First-principles data

We ran r2SCAN+rVV10 on initially bare wurtzite ZnO(10$\bar{1}$0) with 0.7 O/nm² each replaced by 2 Br (cell area 1.34 nm²) and found that its N$_{broken}$ (back bonds, per cell) is 0.0. We ran HSE06 hybrid DFT on V_O in an Mo(110)/m-HfO$_2$(010)/Mo(110) stack (in monoclinic HfO$_2$, 7.1 Å from the outermost electrode layer at interface 2, site with 3 Hf nearest neighbours, areal density 9.4×10¹³ cm⁻²) (remark: one site in one model; not checked against measurements) and found that its formation energy with E$_F$ at the electrode Fermi level, relative to O$_2$ molecules is 6.53 eV, its gettering energy of this site's O into interior interstitial sites of the electrode (negative = favorable) is 6.05 eV and its interface segregation energy of O from this site, nearer interface (negative if favourable) is 1.81 eV. We ran DLPNO-CCSD(T)/CBS//B3LYP-D4 plus ωB97M-V/SMD solvation on the aqueous reaction H2O + Si(OH)3(C(SiH3)3) → Si(OH)4 + SiH3(CH(SiH3)2) (1 M undissociated species in pure water, implicit solvent only) (remark: checked against only a few measurements) and found that its ΔG$_{rxn}$ at 25 °C is -89.4 kJ mol⁻¹. We ran scalar-relativistic PBE0 on an isolated pair of neutral Al and Rh atoms (lowest electronic state found, relative to the separate atoms) (remark: not checked against measurements) and found that its V(r = 0.2 Å) is 10602.3 eV, its V(r = 0.25 Å) is 6496.9 eV, its V(r = 0.3 Å) is 4258.1 eV, its V(r = 0.35 Å) is 2957.3 eV, its V(r = 0.4 Å) is 2120.3 eV and its V(r = 0.45 Å) is 1522.7 eV.